Computed values

crystal, symmetry, system, method, remark, effective mass of electrons [m₀]
Zr2GeSiO8, Imm2, -, PBE, -, 0.46
Mn2AsPO6, -, 2D sheet, PBEsol, not the ground state, 1.43
ordered GaP0.6As0.4, R3m, -1.5% uniaxial strain along [1-100], PBE, -, 0.07
BaCaTi2O6, P4mm, +2% uniaxial strain along [110], MS2, -, 0.71
Ta2O5, Pmm2, +0.5% uniaxial strain along [001], PBEsol, -, 0.57
InGa2N3, P3m1, +2.25% shear strain between [11-20] and [0001], PW91, doubtful: the differences between the cells may be largely numerical noise or rounding, 0.09
HfZrN2Br2, -, "2D sheet, +6% uniaxial strain in its plane, at right angles to a shortest lattice vector", PBEsol, -, 0.63
WMoO4, P-3m1, -, rev-vdW-DF2, -, 0.65